First-principles data

According to DFT (r2SCAN), NiFe<sub>2</sub>Cr (I-4m2, #119) has a number of 3d electrons per chromium atom in filled states of 5.1, an occupied Cr 3d band center relative to the Fermi level of -2.81 eV, a number of 3d electrons per iron atom in filled states of 6.7, an occupied Fe 3d band center relative to the Fermi level of -3.19 eV, a number of 3d electrons per nickel atom in filled states of 8.8 and an occupied Ni 3d band center relative to the Fermi level of -2.46 eV. At the DFT (r2SCAN) level, Sc4In2CN (P-3m1) shows a number of 3d electrons per scandium atom in filled states of 1.7, an occupied Sc 3d band center relative to the Fermi level of -2.18 eV, a number of 5s electrons per indium atom in filled states of 1.3, an occupied In 5s band center relative to the Fermi level of -5.05 eV, a number of 5p electrons per indium atom in filled states of 2.3 and an occupied In 5p band center relative to the Fermi level of -2.09 eV.